crystal; space group; system; method; remark; result
interstitial O near the interface of amorphous HfO2 on amorphous SiO2; -; 5.3 Å into the amorphous HfO2 from interface 1, bonded to 2 O at charge +2, bonded to 3 Hf at charge -2, Fermi level at the VBM of amorphous HfO2, against O2 molecules; HISS; "one site in one model; the defect moves or rebonds away from this site; not converged with the cell's size; not checked against measurements"; formation energy for a defect charge of 0 1.06 eV
amorphous In-Ga-Zn oxide (In:Ga:Zn = 1:4:1); -; "H atom (neighbours Ga at 1.67 Å (which has 3 O), Ga at 1.71 Å (4 O); nearest O at 2.59 and 2.73 Å) at an O vacancy holding one H (charge +1; as H on metal; the missing O was bonded to 3 Ga; nearest metals Ga at 1.7 Å, Ga at 1.9 Å, Ga at 2.4 Å, Ga at 3.6 Å and Ga at 3.8 Å)"; HSE06 on r²SCAN geometries; "such values missed their lab check, which had only other elements; a learned potential made the glass"; "²H C_Q 0.082 MHz; electric-field-gradient (EFG) asymmetry η 0.24"
bare Cu(110) slab; -; "N atom (in NH2; bonded to 2 H, and to 2 Cu of the surface; one of 2 alike) of the adsorbed product of the step N2H4 → NH2* + NH2* (N2H4 dissociates at its N-N bond), surface coverage 0.93 nm⁻²"; r²SCAN+rVV10; the product may have lower forms; "N–H bond length 1.01 Å; shortest N–Cu bond length to the surface 1.93 Å; length of the longest bond from nitrogen to surface copper 1.94 Å; height relative to the topmost heavy atom of the surface before adsorption 1.5 Å"
initially unpassivated silicon (111), 2×2 adatom model with rest atoms, after adsorbing 10.4 fluorine atoms per nm²; -; reaction 1/2 F2(g) → F(surface), in-plane supercell area: 1.53 nm2; HSE06//r²SCAN+rVV10; "r2SCAN+rVV10 missed its lab check on metals; a rebuilt layer, which a real surface needn't reach"; "integral reaction energy at this coverage, averaged from zero coverage -4.61 eV; average ΔE of reaction over the coverage range from 7.8 per nm² to the present coverage -4.47 eV"
amorphous Ga-Zn mixed oxide with a molar Ga-to-Zn ratio of 1:1; -; "H atom (neighbours Zn at 1.58 Å (which has 3 O), Zn at 1.89 Å (4 O); nearest O at 2.61 and 2.74 Å) at an O vacancy with one H 2.2 Å away (charge -1; as H on metal; the missing O was bonded to 1 Ga and 3 Zn; the metals nearest to the vacant site are Zn at 1.5 Å, Zn at 1.9 Å, Zn at 2.1 Å, Ga at 2.3 Å and Ga at 3.4 Å)"; LAK on r²SCAN geometries; "such values missed their lab check, which had only other elements; a learned potential made the glass; the structure isn't a minimum in HSE06; metals trap two of the electrons"; "²H C_Q 0.064 MHz; electric-field-gradient (EFG) asymmetry η 0.32"
WO₃ with an amorphous structure; -; reaction W-O + H2S → W-SH + H-O of one molecule with one W-O bond, reaction product at one 1.94 Å bond chosen for a low-energy saddle point, where the attacked W had 5 O neighbours and the leaving O had 2 W, its other bond lying at 105° to this one; r²SCAN+rVV10; "a learned potential made the glass; other bonds change too; its cells are open ones, with large voids; the attacked bond doesn't fully break"; "separation between the W under attack and the departing O 2.15 Å; d(W–S) between the attacked atom and the S from the molecule 2.34 Å; S–H distance (S from the molecule, H the transferred atom) 2.73 Å; leaving O–transferred H separation 0.97 Å"
cleavage of the Ge–Ge bond in the Ge cluster model Ge(GeH₃)(OH)F-GeH₃ by aqueous HF₂⁻; -; 3 added explicit waters, c(etchant) = 1 mol/L, along the associative path; PBE0-D3(BJ)/SMD//B3LYP-D4; "this method missed its lab check; the vibrations don't confirm a saddle"; Gibbs free energy of the first transition state (Ge-F bond formation and 2 H transfers) relative to the separated reactants at 25 °C 35.2 kJ/mol
pristine p(2×2)-reconstructed Ge(100) with buckled dimers; -; "surface Ge atom (bonded to 3 Ge, and to Si of the adsorbate; 0.4 Å below the adsorbate-free surface's top heavy atom) beside reacted SiH3Cl (split into SiH3 (on Ge) and Cl (on Ge)), surface coverage 0.78 nm⁻²"; r²SCAN on r²SCAN+rVV10 geometries; other products may be lower; "Q_Bader of Ge (ground state) -0.15 e; atoms-in-molecules (AIM) charge on Ge with the core vacancy present and its charge counted -0.64 e"
prereaction adduct in the vapor-phase silylation RhCl₃ + Si₂Cl₆ → Rh(SiCl₃)Cl₂ + SiCl₄; -; multiplicity: singlet; PW6B95-D3(BJ)//ωB97X-D3(BJ); "not checked against measurements; a ground state's spin is unsure"; 298 K enthalpy referenced to the isolated reactants -75.6 kJ/mol
beta-Si3N4; P63/m; C on Si's site next to Hf on Si's site, in its lowest form at each charge; HSE; "the supercell may bias an open shell's anisotropy; not checked against measurements"; "dE_f/dε_∥ ((001) biaxial strain, tension positive, charge state +1, E_F = E_VBM) -261 meV/%; rate of change of the formation energy with uniaxial-stress tensile strain along [100], q = +1, Fermi energy at the valence band edge, lowest value over orientations -213 meV/%; formation energy change per unit tensile strain under [100] uniaxial stress, highest value over orientations, q = +1, E_F at the valence band maximum 88 meV/%"
amorphous phase of In-Ga-Zn-O with 2:1:3 cation stoichiometry; -; "In atom (neighbours O at 2.05, 2.05, 2.15, 2.24 and 2.28 Å; nearest metal Zn at 3.06 Å), quenched structure 4, no defects"; HSE06 ΔSCF on r²SCAN geometries; "not checked against measurements; a learned potential made the glass"; In 3d binding energy relative to the average for indium in the defect-free film 0.16 eV
HfSSe/HfS₂ heterobilayer (HfSSe on top, ordered Se-Hf-S from the bottom) under interlayer sliding from AbC AcB to AbC BaC stacking; -; site letters run upward, cations lowercase and anions uppercase, layers constrained to equal in-plane lattice constants; LDA; "not checked against measurements; the LDA lacks long-range dispersion"; areal interlayer binding energy of the AbC AcB stacked bilayer 11.30 meV/Å^2
amorphous In-Zn oxide (In:Zn = 1:2); -; "O atom (bonded to 1 In and 3 Zn; 2.99 Å from the defect) at an O vacancy with one H 2.6 Å away (charge -1; as H on metal; the missing O was bonded to 2 In and 1 Zn; the metals nearest to the vacant site are Zn at 1.7 Å, In at 1.7 Å, In at 1.9 Å, In at 3.2 Å and Zn at 3.7 Å)"; HSE06 on r²SCAN geometries; "such values missed their lab check; a learned potential made the glass; metals trap two of the electrons, and in HSE06 such forms are almost never as stable as charge +1"; ¹⁷O quadrupole coupling C_Q (eQV_zz/h) -2.44 MHz
amorphous In-Ga mixed oxide with a molar In-to-Ga ratio of 2:1; -; "O atom (bonded to 1 In and 2 Ga; 3.20 Å from the defect) at an O vacancy holding one H (charge -1; as H on metal; the missing O was bonded to 1 In and 2 Ga; nearest metals In at 1.5 Å, Ga at 2.1 Å, Ga at 2.1 Å, In at 3.2 Å and Ga at 3.4 Å)"; r²SCAN; "such values missed their lab check; a learned potential made the glass; the structure isn't a minimum in HSE06; it may ionize in a larger cell; metals trap two of the electrons, and in HSE06 such forms are almost never as stable as charge +1"; "¹⁷O quadrupole coupling C_Q (eQV_zz/h) 5.35 MHz; electric-field-gradient (EFG) asymmetry η 0.63"
(110) facet of α-PdCl₂; -; reaction Pd(Me2amd)* + Cl* → Pd vacancy + PdCl(Me2amd)(g) (Me2amd = N,N'-dimethylacetamidinate) at a top Pd atom (originally bonded to 4 Cl), in-plane supercell area: 1.55 nm2; RPBE//r²SCAN+rVV10; not checked against measurements; energy to desorb the etch product 1.42 eV
Nb(CH₃)₃Cl₂* → Nb(CH₃)₃Cl* + Cl* on NbSi₂(10-12), Si-terminated, 6.5 CH₃ nm⁻² precoverage; -; periodic surface cell of 1.53 square nanometres; harmonic transition-state theory on optB88-vdW//rev-vdW-DF2; "the same calculation in rev-vdW-DF2 missed its lab check on clean surfaces' barriers; the surface itself rearranges; the barrier may be far too high, as the path may not begin at the reactant's lowest pose; the layer rearranges into a higher form than its reference, and a lower one may exist; may include a further rebuilding of the surface; no saddle was found on the path; may be too fast, as any rise to the separated fragments isn't counted"; "log₁₀ of the forward rate constant k_f (s⁻¹) at 200 °C -12.7; log₁₀ of the forward rate constant k_f (s⁻¹) at 300 °C -8.8; log₁₀ of the forward rate constant k_f (s⁻¹) at 400 °C -6.1"